## ScHf2P2 in P4/mbm
DFT (r2SCAN) results
product of resistivity and electron mean free path along the least favourable axis: 58.4 ×10⁻¹⁶ Ω m²